## AlRbPBr in Cc, biaxial ε_∥ = +1.5%, (100) plane
r²SCAN results
CBM effective mass: 0.31 m_0

## Pb2ZrTiO6 in I4/m, +2% biaxial strain in the (110) plane, other dimensions held
GGA-PBEsol results
remark: doubtful
CBM effective mass: 0.85 m_0